Tl2CaCeSe4 in P2/m; r2SCAN+rVV10; hole effective mass at 6° from the c* axis 0.38 m₀; hole effective mass along the b axis 0.87 m₀; m_h at 6° to [100] 1.6 m₀
Mg3Ag2Sn in P4/mmm, 119Sn Mössbauer spectrum; DFT-r2SCAN; isomeric shift of Sn referred to CaSnO3 or SnO2 2.50 mm/s; quadrupole splitting ΔE_Q of Sn 0.55 mm/s; electric field gradient V_zz at Sn -6.62 ×10²¹ V/m²; Sn-site field-gradient asymmetry parameter 0.00